Computed values

Q: What does r2SCAN+rVV10 give for tetrakis(dimethylamido)hafnium adsorbed on W(110), with half a layer of O in threefold hollows (2×1) (1.13 nm² cell) (remark: not checked against measurements; the adsorbed molecule has a nearly broken bond)?
A: The adsorption energy for molecular (undissociated) adsorption, negative if favorable is -3.06 eV.

Q: What does HSE06-D3(BJ)//r2SCAN+rVV10 give for RuO4 adsorbed on a full inhibitor layer of butyltrihydroxysilane (bound by Si(nBu)(OH)3 → SiC4H11O3* + H*; 2.8 per nm²) on methyl-terminated amorphous SiO2 with residual OH (2.8 Si-CH3 and 1.4 OH per nm²), a model of SiOCH (in-plane cell area 1.45 nm²) (remark: not checked against measurements; one patch of a glass that a learned potential made; the slab may have a lower form)?
A: The adsorption energy for molecular (undissociated) adsorption, negative if favorable is -0.50 eV.